- Bi2Ba2Se5 (space group P-3m1, trigonal): rev-vdW-DF2 computed maximum gap around the Fermi energy 0.479 eV, computed highest occupied to lowest unoccupied eigenvalue gap 0.479 eV
- TeO2 (space group P212121), Si substituting for Te, 1 in 8: BEEF-vdW computed maximum gap around the Fermi energy 3.136 eV, computed highest occupied to lowest unoccupied eigenvalue gap 3.136 eV; vs observed: undoped TeO2 (amorphous): optical gap 3.44 eV
- ZrSnS2Se2 (space group Cm), neutral Sn-on-Zr antisite (site 2 of 2), 24-atom cell: r2SCAN computed maximum gap around the Fermi energy 0.400 eV, computed highest occupied to lowest unoccupied eigenvalue gap 0.400 eV
- HSbS2 (space group P-1, triclinic), neutral v_S (next to 1 H), 32-atom supercell: HSE06+D3(BJ) computed maximum gap around the Fermi energy 2.073 eV, computed highest occupied to lowest unoccupied eigenvalue gap 2.073 eV